{"compound": "Hf4NiAl", "space_group": "P4/mcc", "system": "(101) surface, 6.1 Å film", "method": "r²SCAN+rVV10", "remark": "doubtful: it includes the strain energy of another functional's geometry", "surface formation energy [J/m2]": 2.19}
{"compound": "Ta3NiS6", "space_group": "P6322, No. 182", "system": "Mn(Ni), on 1 of 4 sublattice sites", "method": "vdW-DF2", "remark": "doubtful: the result may owe much to the strain of another method's geometry", "total spin magnetic moment of the cell [μ_B]": 4.253, "largest local magnetic moment (spin contribution) [μ_B]": 0.776}
{"compound": "RbGaF3", "space_group": "P1", "system": "neutral Cu interstitial, 30-atom cell", "method": "hybrid DFT (HSE06)", "largest host-atom relaxation distance [angstrom]": 1.408}
{"compound": "TaTi2SiC4", "space_group": "P3m1, No. 156", "method": "hybrid DFT (HSE06)", "remark": "doubtful: it includes the strain energy of another functional's geometry", "E_form [eV per atom]": -0.18}
{"compound": "delafossite CuInO2", "system": "Re(In), on 1 of 7 sublattice sites", "method": "optB86b-vdW", "remark": "doubtful: the moment doesn't fit the electron count, so bands are partly filled on this k-mesh", "total spin magnetic moment of the cell [μ_B]": 2.604, "largest local magnetic moment (spin contribution) [μ_B]": 2.183}
{"compound": "CdHg6ZnS8", "space_group": "P-42m, No. 111", "system": "V(S)^× (next to 3 Hg and 1 Zn), 32-site supercell, all Δμ = 0 relative to the elemental phases", "method": "DFT-PBEsol", "energy of formation [eV]": 1.63}
{"compound": "CaLaPt4Sn2", "space_group": "P-6m2, No. 187", "system": "V(La)^×, 32-site supercell, all Δμ = 0 relative to the elemental phases", "method": "DFT-PBEsol", "energy of formation [eV]": 4.48}
{"compound": "BeZn2S3 (010)", "space_group": "Imm2, No. 44", "system": "film thickness 21.9 Å", "method": "r²SCAN+D3(BJ)-ATM", "E_vac − E_CBM [eV]": 2.86}